Computed values

- Zr2Co2NiIr (C2/m): r2SCAN lowest optical phonon at the zone centre (negative if imaginary) 54.03 cm⁻¹
- Sc4B2SbTe (P-6m2): PBEsol lowest optical phonon at the zone centre (negative if imaginary) 63.06 cm⁻¹